We ran r²SCAN (on a learned potential's structure, mesh ang: 24) on the clean Mo Σ3(111) GB and found that its boundary energy is 2.114 J/m².